Formula, Space group, Case, Functional, Remark, Result, experiment
AuBe5-type ZrCu₅, -, r2SCAN-optimized geometry, r2SCAN+SOC + Boltzmann transport with a constant mean free path, not checked against measurements, "transverse orbital magnetoresistance Δρ/ρ at Bλ = 100 T nm (averaged over three axes) 0.76 %; transverse orbital magnetoresistance Δρ/ρ at Bλ = 1000 T nm (averaged over three axes) 28 %; longitudinal Lorentz-force magnetoresistance Δρ/ρ0 (three-axis mean, B × mean free path = 100 T nm) 0.38 %; longitudinal Lorentz-force magnetoresistance Δρ/ρ0 (three-axis mean, B × mean free path = 1000 T nm) 8.6 %", -
the reaction Ti(CH3NCH2)(N(CH3)2)3* → Ti(N(CH3)2)3* + CH3NCH2* on Si-terminated TiSi(210) (axes b < c < a), -, -, harmonic transition-state theory on rev-vdW-DF2, "this method missed its lab check on barriers; the barrier may be too low, as DFT didn't follow the whole path", "decadic logarithm of the forward rate coefficient in s⁻¹ at 200 °C 8.2; decadic logarithm of the forward rate coefficient in s⁻¹ at 300 °C 9.3; decadic logarithm of the forward rate coefficient in s⁻¹ at 400 °C 10.1; log10(k_rev/s⁻¹) at 300 °C, per site at unit coverages 1.2", -
amorphous InGaZnO₄ quenched at 3 K/ps, -, "O atom (of a hydroxyl; neighbours Zn at 1.94 Å (which has 4 O), In at 2.11 Å (5 O); H at 0.990 Å; 0.99 Å from the defect) at interstitial H (charge +1; as a hydroxyl; nearest metals Zn at 2.5 Å, In at 2.6 Å, Ga at 2.9 Å, Zn at 2.9 Å and Zn at 3.1 Å)", r2SCAN with a full core hole, such values missed their lab check; a learned potential made the glass; includes a lasting rearrangement of the glass, "O K-edge XANES onset shift (same atom, with defect minus without) 1.49 eV; O K-edge NEXAFS centroid shift referenced to the same atom without the defect 0.92 eV", -
tetragonal P42/nmc ZrO₂ co-doped with Sc on 6.25% of cation sites and F on 3.12% of anion sites, -, "no applied stress, one SQS realization with cell contents Zr₃₀Sc₂O₆₂F₂", LDA, the same calculation in r2SCAN+rVV10 missed its lab check, energy relative to the polar o-phase (Pca2_1) 16.5 meV per formula unit, -
two-atom system of uncharged Ti and Hg in free space, -, "lowest state found, classical two-body scattering using the repulsive portion of V(R), COM collision energy", scalar-relativistic ωB97M-V, not checked against measurements, diffusion cross section at 100 eV 4.62 Å²; diffusion cross section at 300 eV 2.86 Å²; diffusion cross section at 1000 eV 1.59 Å²; diffusion cross section at 3000 eV 0.853 Å², -
two-atom system of uncharged Al and Zn in free space, -, "lowest state found, a positive value means Zn is the positive end of the dipole", scalar-relativistic r2SCAN, -, net electric dipole at a pair distance of 1.1 Å -0.24 D; net electric dipole at a pair distance of 1.2 Å -0.22 D; net electric dipole at a pair distance of 1.3 Å -0.17 D; net electric dipole at a pair distance of 1.4 Å -0.09 D; net electric dipole at a pair distance of 1.5 Å 0.01 D; net electric dipole at a pair distance of 1.6 Å 0.45 D, -
α-quartz SiO2(0001) with 9.7 geminal silanols per nm², -, "ordered monolayer of the silanetriol C12H25F3O3Si (O-H* + R-Si(OH)3 → O-Si(OH)2R* + H2O, R = 12,12,12-trifluorododecyl), 4.87 molecules per nm², 1 per cell", BEEF-vdW on rev-vdW-DF2 geometries, not checked against measurements; the silanes aren't cross-linked; includes a rearrangement of the surface, SAM formation energy per molecule vs the unfunctionalized surface and gas-phase precursor (negative if exothermic) -0.76 eV, -
amorphous In-Ga-Zn oxide (In:Ga:Zn = 2:1:1), -, "In atom (bonded to 6 O; 3.67 Å from the defect) at an O vacancy holding one H (charge +1; as H on metal; the missing O was bonded to 2 In, 1 Ga and 1 Zn; nearest metals In at 2.1 Å, Zn at 2.2 Å, In at 2.2 Å, Ga at 2.5 Å and Zn at 3.0 Å)", r²SCAN, "not checked against measurements; a learned potential made the glass; without the cell's charged background, about 0.2 eV higher per unit of positive charge; with the core hole its sign may differ", "initial-state In 1s binding energy relative to the average for indium in the defect-free film -0.12 eV; In 1s binding energy shift in the initial-state approximation, relative to the same atom without the defect -0.03 eV", -
W2N, I41/amd, interstitial Ta, r²SCAN, not checked against measurements; the host's order may not be its lowest; the ideal crystal is unstable in this method; it pushes an atom of W off its site, "dissolution energy of Ta, referenced to bulk Ta 7.77 eV", -
amorphous In-Ga-Zn-O (In:Ga:Zn = 2:1:3), -, "Zn atom (bonded to 4 O; 3.21 Å from the defect) at an O vacancy (charge 0; the missing O was bonded to 1 In, 1 Ga and 2 Zn; nearest metals Ga at 1.7 Å, In at 1.9 Å, Zn at 2.0 Å, Zn at 2.6 Å and Ga at 2.8 Å)", LAK on r2SCAN geometries, such values missed their lab check; a learned potential made the glass; it may ionize in a larger cell, nuclear quadrupole coupling constant C_Q of ⁶⁷Zn 18.4 MHz, -
gaseous AlH3, -, name: aluminium trihydride, binary-encounter-Bethe (BEB) theory on Hartree-Fock orbitals with an ωB97M-V threshold, not checked against measurements, total electron ionization (EI) cross-section maximum 4.81 Å²; energy of the electron-impact ionisation cross-section maximum 54 eV, -
amorphous Ga₂O₃ containing an F_i defect, -, "site of a twofold-coordinated fluoride anion at charge -1, F–Ga distances of 2.05 and 2.05 Å, Fermi energy at the conduction band edge, with respect to ½F₂", r²SCAN, a learned potential made the glass; not checked against measurements; one site in one model, E^f (q = -1) -3.34 eV, -
clean Ru(0001), -, "reaction Ru(acac)2(CO)2 → Ru(acac)2(CO)* + CO* (Ru(acac)2(CO)2 = bis(acetylacetonato)dicarbonylruthenium) at a full inhibitor layer of aniline (bound by aniline → C6H6N* + ½ H2; 1.9 per nm²), less one molecule per cell,, simulation cell cross-section 1.57 nm²", rev-vdW-DF2//r2SCAN+rVV10, not checked against measurements, "energy of the transition state with respect to the separated reactants -2.39 eV; Ea from the adsorbed state 0.11 eV; ΔE‡ shift of the TS level by the inhibitor (inhibited − uninhibited, best site on each) 0.60 eV; ΔE_rxn (separated reactants → adsorbed products) -3.01 eV", -
C₂H₂* → CHC* + H* on Al-terminated θ-CuAl₂(001) with 13.7 O/nm² preadsorbed, -, cell cross-section 1.46 nm^2, harmonic transition-state theory on r2SCAN+rVV10//rev-vdW-DF2, the same calculation in rev-vdW-DF2 missed its lab check on clean surfaces' barriers; the layer has a lower arrangement that the search missed; the surface itself rearranges; counts from the reactant's rearranged layer; may include a further rebuilding of the surface, "log10 of the reactive sticking coefficient at 300 °C, neglecting site blocking by the layer -5.5", -
Al1 N1, -, "oxygen atom occupying a nitrogen lattice site, charge 0, spin 1/2, about Cs symmetry, nucleus: Al with 4 N at 1.87 to 1.91 Å, 3.11 Å from the atom with the most spin, mean of 2 alike", HSE06, this charge is never the stable one; the isotropic part lacks core polarization, ²⁷Al Fermi contact coupling A_iso 29.8 MHz; ²⁷Al anisotropic hyperfine constant b (A∥ = a + 2b) 1.32 MHz, -
W2C, P-31m, Si migration by the interstitial mechanism, r²SCAN, not checked against measurements, "migration energy in the (001) plane 1.25 eV; migration energy for three-dimensional diffusion 2.16 eV; formation energy of the highest transition state for Si migration, referenced to bulk Si 5.38 eV", -
the gas-phase reaction PI3 + NH3 → PI2(NH2) + HI, -, -, PBE0-D3(BJ), not checked against measurements; the barrier from the reactants' complex may be much higher, "enthalpy of activation, ΔH‡, at T = 298 K for a single step, with separated reactants as the zero of enthalpy 24.2 kJ/mol; activation entropy at 298 K and 1 bar for a single step, relative to separated reactants -140 J/(mol K)", -
the first transition state in the aqueous cleavage of the Si-O bond of SiF3-OSiH3 (a cluster model of SiO2) by H3PO4 with H3O⁺, -, "3 further explicit waters, etchant at 1 mol/L, its parts already together, associative path; at this point: Si-O forms", B3LYP-D4/C-PCM, -, length of the Si–O bond to the leaving group 1.603 Å; absolute value of the imaginary frequency 157 cm⁻¹; interatomic distance r(Si-O) for the developing bond 2.257 Å; angle of the bond being formed to the leaving-group bond 84 deg, -
two-atom system of uncharged Ne and I in free space, -, "unrestricted formalism, lowest electronic state obtained", scalar-relativistic r2SCAN, -, net number of unpaired electrons at 1.8 Å 1; net number of unpaired electrons at 2 Å 1; net number of unpaired electrons at 2.2 Å 1; net number of unpaired electrons at 2.4 Å 1; net number of unpaired electrons at 2.6 Å 1; net number of unpaired electrons at 2.8 Å 1, -
gas-phase dissociative electron attachment e⁻ + isoprene → CH3CCH2⁻ + C2H3, -, "parent molecule: 2-methyl-1,3-butadiene", CCSD(T)//ωB97X-D3(BJ), not checked against measurements, thermochemical onset at 0 K 4.15 eV, -
B2 Ni7 Y3, P6₃/mmc, -, r²SCAN, -, a-axis length 5.061 Å; c 14.191 Å, "a = 5.128, c = 14.343 Å (298 K)"
Hf(NEt2)4 adsorbed on bare Cu2O(111), -, molecularly adsorbed at 0.81 per nm², ωB97M-V//r2SCAN+rVV10, not checked against measurements, "electronic adsorption energy ΔE_ads, exothermic negative -3.55 eV", -
GaAl7N8, Cm, "interstitial Na, an ordered alloy, with the pure elements as reservoirs", r2SCAN with HSE06 band edges, a lower state may be missing; not checked against measurements, formation energy for EF in the middle of the band gap 4.36 eV; preferred defect charge q with the electron chemical potential at mid-gap 1 e, -
amorphous In-Ga-Zn-O (In:Ga:Zn = 1:1:2), -, "O atom (bonded to 2 In, 1 Ga and 1 Zn; 2.81 Å from the defect) at interstitial H (charge -1; as H on metal; nearest metals Ga at 1.6 Å, Zn at 1.9 Å, Zn at 2.3 Å, In at 3.0 Å and Zn at 3.2 Å)", LAK on r2SCAN geometries, such values missed their lab check; a learned potential made the glass; usually not the lowest form at this charge; includes a lasting rearrangement of the glass, ¹⁷O quadrupole coupling C_Q (eQV_zz/h) -2.05 MHz, -